ordered GaP$_{0.25}$Sb$_{0.75}$ (R3m, No. 160)
functional: GGA-PBEsol
mean atomic volume: 26.4 A^3/atom

Sc$_2$O$_2$Se (P-3m1, No. 164), -3% uniaxial deformation along [0001]
functional: PBEsol on HSE06 bands + spin-orbit coupling
isotropic average of the electron mobility at room temperature: 59.96 cm²/(V s)
electron mobility along the stress direction at room temperature: 50.38 cm²/(V s)
μ$_n$ (⊥ stress, avg., 300 K): 64.75 cm²/(V s)
isotropically averaged hole mobility (T = 300 K): 65.39 cm²/(V s)
300 K mobility of holes in the loading direction: 14.28 cm²/(V s)
mean hole mobility transverse to the applied stress at room temperature: 90.95 cm²/(V s)

HfPbGe$_2$O$_8$ (Cmmm, No. 65)
functional: PET-OMAD-S (machine-learned potential)
bulk modulus K: 199 GPa

Ca$_2$TeF$_2$ (I4/mmm, No. 139)
functional: N12-SX
calculated bandgap: 2.03 eV

CdI2-type hafnium disulfide, +3% strain along the [1-100] axis, no transverse cell relaxation
functional: GW (G0W0 from HSE06)
calculated bandgap: 2.26 eV
observed: unstrained HfS2 (P-3m1): band gap = 1.96 eV (indirect)

MgCu$_2$HfTe$_4$ (I-42m, No. 121), -2% (001) biaxial strain
functional: HSE
calculated bandgap: 1.66 eV

periclase (magnesium oxide), +1.5% uniaxial deformation along [111]
functional: r²SCAN
calculated bandgap: 5.57 eV
observed: unstrained MgO (Fm-3m): band gap = 7.6 eV

Ti3Fe2Ga3 (P-62m)
functional: BEEF-vdW
formation enthalpy: -0.37 eV/atom

TaPd$_2$ (Cmcm, No. 63)
functional: MACE-MPA-0 (machine-learned potential)
remark: doubtful
modulus of rigidity (Hill average): 69.42 GPa
polycrystalline Young's modulus (Hill): 188.2 GPa
frequency of the highest optical mode at Γ in the computed cell: 208.6 cm^-1
Voigt-Reuss-Hill Poisson ratio ν$_{VRH}$: 0.355
speed of sound (longitudinal, polycrystalline): 4.784 km s⁻¹
polycrystalline transverse sound velocity: 2.267 km s⁻¹

ZnRuGa (Pmmm, No. 47)
functional: SevenNet-l3i5 (machine-learned potential)
bulk modulus K: 116 GPa

Be$_2$Si$_2$P$_3$Sb (C2, No. 5)
functional: PET-OMat-S (machine-learned potential)
modulus of rigidity (Hill average): 57.30 GPa
polycrystalline Young's modulus (Hill): 138.4 GPa
Voigt-Reuss-Hill Poisson ratio ν$_{VRH}$: 0.207
speed of sound (longitudinal, polycrystalline): 6.941 km s⁻¹
polycrystalline transverse sound velocity: 4.218 km s⁻¹
Θ$_D$ (elastic): 523.5 K

Y$_3$MgPt$_4$Sb$_4$ (P-43m, No. 215)
functional: HSE
calculated bandgap: 0.00 eV

Ca1 Cs1 Rb1 Se4 Th1 (P2/m)
functional: GGA-PBEsol
mean atomic volume: 32.5 A^3/atom

Nb$_5$Zn (P-62m, No. 189)
functional: GGA-PBEsol
theoretical density: 8.480 g/cc
mean nearest-neighbour (NN) spacing: 2.873 Å
lattice parameter along the a axis: 4.990 Å
length of lattice vector c: 4.811 Å
average nearest-neighbor distance at the 12-coordinate Nb site: 2.903 Å

Sc$_3$Tl$_2$InSe$_6$ (C2/m, No. 12)
functional: GGA-PBEsol
lowest zone-centre optic mode frequency (negative when imaginary): 29.81 cm^-1

CuAu$_2$Zn (I-4m2, No. 119)
functional: r²SCAN
lowest zone-centre optic mode frequency (negative when imaginary): 81.00 cm^-1
ρ$_{ph}$(300 K) in the ab plane: 7.162 μΩ-cm
c-axis electron-phonon resistivity at room temperature: 6.069 μΩ-cm
electron-phonon mass enhancement parameter λ: 0.386
average distance an electron travels between collisions at room temperature: 13.10 nm

HfTaNiSi$_3$ (Amm2, No. 38)
functional: GGA-PBEsol
remark: without LO-TO splitting
highest optical phonon frequency at Γ: 395 cm^-1

MoNi$_3$ (Pmmm, No. 47)
functional: r²SCAN
theoretical density: 9.682 g/cc
mean nearest-neighbour (NN) spacing: 2.464 Å
lattice parameter along the a axis: 2.578 Å
lattice parameter b: 3.610 Å
length of lattice vector c: 5.013 Å
average nearest-neighbor distance at the 12-coordinate Ni site: 2.541 Å

ordered Hf$_{0.5}$Zr$_{0.5}$S$_2$ (P-3m1, No. 164), (1+1) SL
functional: DFT-LDA
mean atomic volume: 20.8 A^3/atom

MoN (molybdenum mononitride) (P6$_3$/mmc, No. 194), P = 1.5 GPa
functional: vdW-DF-C09
density of states within about 0.2 eV of the Fermi energy: 0.387 states/eV per atom

bcc tantalum
functional: optB86b-vdW
density of states within about 0.2 eV of the Fermi energy: 1.362 states/eV per atom
Fermi velocity averaged over the Fermi surface: 5.929 10⁵ m/s
Drude plasma energy ħω_p averaged over directions: 8.919 eV
ρ$_{0λ}$ averaged over transport directions: 4.206 10⁻¹⁶ Ω m²
observed: plasma energy = 6.2 eV

HfTi$_2$SiO$_8$ (Cmm2, No. 35), P = 6 GPa
functional: PBEsol0
calculated direct band gap: 4.139 eV

Pb2CaAsBr2Cl (P4/mmm)
functional: GGA-PBEsol
mean atomic volume: 30.6 A^3/atom

BaSrHf3Se8 (Cm), keeping the BaSrHf3S8 lattice
functional: HSE
calculated direct band gap: 1.841 eV

Zn$_2$Ga$_2$O$_5$ (R3m, No. 160)
functional: AM05
calculated bandgap: 1.27 eV

Y$_2$ZrO$_3$ (I4/mmm, No. 139)
functional: GGA-PBEsol
mean atomic volume: 12.9 A^3/atom

γ-CuTi-type TiAg, +2.4% uniaxial deformation along [110]
functional: GGA-PBEsol
lowest zone-centre optic mode frequency (negative when imaginary): 93.10 cm^-1

V$_6$B$_3$C (Amm2, No. 38)
functional: MACE-MPA-0 (machine-learned potential)
lowest zone-centre optic mode frequency (negative when imaginary): 130.6 cm^-1

Zr$_8$FeNiCo$_2$ (P422, No. 89)
functional: TM
density of states within about 0.4 eV of the Fermi energy: 1.201 states/eV per atom

CsAgPdO2 (C2/m)
functional: HSE
calculated direct band gap: 1.519 eV

MgSi$_2$O$_5$ (Cmcm, No. 63)
functional: r2SCAN+rVV10
mean atomic volume: 9.4 A^3/atom

TaWV2C4 (P3m1)
functional: GGA-PBEsol
formation enthalpy: -0.18 eV/atom